r2SCAN on HSE06 geometries run on wurtzite ZnO (No. 186), iridium on the zinc site, charge +2, spin 1/2, about Cs symmetry, nucleus: Zn with 4 O at 1.94 to 2.01 Å, 3.5 Å from the atom with the most spin, mean of 2 alike (remark: sensitive to the k-mesh; the isotropic part lacks core polarization) finished: isotropic ⁶⁷Zn hyperfine coupling a = 15.0 MHz, axial ⁶⁷Zn hyperfine coupling b (A∥ = a + 2b) = 1.98 MHz